DFT-r2SCAN predicts that YPtIn₆ [#123] has a resistivity × MFP, worst axis of 32.1 ×10⁻¹⁶ Ω m².